One H2 molecule in glassy Y2O3 (at one cell's bottleneck, in a ring of 3 Y and 3 O atoms, centred 1.81 Å from the nearest atom of the undisturbed glass, closest contact H to Y 2.10 Å) was studied in r2SCAN+rVV10 (remark: a learned potential made the glass; for the intact gas, which may also react with the glass), where its jump length across the barrier equals 4.0 Å, its maximum displacement of any glass atom between the initial and final states of the hop equals 0.2 Å, its activation energy for that single hop out of the shallower well (coarser computational settings) equals 1.13 eV and its single-hop migration barrier from the deeper site (coarser settings) equals 1.24 eV. Within r2SCAN+rVV10, one CO molecule in amorphous GeSe2 (at one cell's bottleneck, centred 2.15 Å from the nearest atom of the undisturbed glass, closest contact C to Se 3.03 Å) (remark: a learned potential made the glass) is found to have a jump length across the barrier of 5.5 Å, a maximum displacement of any glass atom between the initial and final states of the hop of 1.2 Å, an activation energy for that single hop out of the shallower well (coarser computational settings) of 0.01 eV and a single-hop migration barrier from the deeper site (coarser settings) of 0.69 eV. One CH4 molecule in glassy GeS2 (at one cell's bottleneck, centred 2.02 Å from the nearest atom of the undisturbed glass, closest contact H to S 2.69 Å) was studied in r2SCAN+rVV10 (remark: a learned potential made the glass; the top is approximate, as no saddle converged), where its jump length across the barrier equals 4.6 Å, its maximum displacement of any glass atom between the initial and final states of the hop equals 0.5 Å, its activation energy for that single hop out of the shallower well (coarser computational settings) equals 0.41 eV and its single-hop migration barrier from the deeper site (coarser settings) equals 0.72 eV. One Ar atom in glassy MgAl2O4 (at one cell's bottleneck, in a ring of 4 Al, 1 Mg and 5 O atoms, centred 1.36 Å from the nearest atom of the undisturbed glass, closest contact Ar to O 2.37 Å) was studied in r2SCAN+rVV10 (remark: a learned potential made the glass; bonds of the glass change; a lower path may be missing), where its jump length across the barrier equals 3.2 Å, its maximum displacement of any glass atom between the initial and final states of the hop equals 1.8 Å, its activation energy for that single hop out of the shallower well (coarser computational settings) equals 1.09 eV and its single-hop migration barrier from the deeper site (coarser settings) equals 2.93 eV. One Ne atom in amorphous SnO2 (at one cell's bottleneck, in a ring of 5 Sn and 5 O atoms, centred 1.67 Å from the nearest atom of the undisturbed glass, closest contact Ne to O 2.22 Å) was studied in r2SCAN+rVV10 (remark: a learned potential made the glass), where its jump length across the barrier equals 3.1 Å, its maximum displacement of any glass atom between the initial and final states of the hop equals 0.7 Å, its activation energy for that single hop out of the shallower well (coarser computational settings) equals 0.37 eV and its single-hop migration barrier from the deeper site (coarser settings) equals 0.93 eV. One Ne atom in amorphous Zr2Al2O7 (at one cell's bottleneck, in a ring of 4 Al, 1 Zr and 5 O atoms, centred 1.46 Å from the nearest atom of the undisturbed glass, closest contact Ne to O 2.18 Å) was studied in r2SCAN+rVV10 (remark: a learned potential made the glass; bonds of the glass change), where its jump length across the barrier equals 4.5 Å, its maximum displacement of any glass atom between the initial and final states of the hop equals 0.3 Å, its activation energy for that single hop out of the shallower well (coarser computational settings) equals 0.92 eV and its single-hop migration barrier from the deeper site (coarser settings) equals 1.36 eV. One He atom in glassy La2Si2O7 (at one cell's bottleneck, in a ring of 3 La, 1 Si and 4 O atoms, centred 1.54 Å from the nearest atom of the undisturbed glass, closest contact He to O 2.30 Å) was studied in r2SCAN+rVV10 (remark: a learned potential made the glass; bonds of the glass change), where its jump length across the barrier equals 4.9 Å, its maximum displacement of any glass atom between the initial and final states of the hop equals 0.6 Å, its activation energy for that single hop out of the shallower well (coarser computational settings) equals 0.43 eV and its single-hop migration barrier from the deeper site (coarser settings) equals 0.95 eV. One H2 molecule in glassy ZrSiO4 (at one cell's bottleneck, in a ring of 2 Zr, 3 Si and 5 O atoms, centred 1.96 Å from the nearest atom of the undisturbed glass, closest contact H to O 2.12 Å) was studied in r2SCAN+rVV10 (remark: a learned potential made the glass), where its jump length across the barrier equals 4.9 Å, its maximum displacement of any glass atom between the initial and final states of the hop equals 0.1 Å, its activation energy for that single hop out of the shallower well (coarser computational settings) equals 0.85 eV and its single-hop migration barrier from the deeper site (coarser settings) equals 0.92 eV.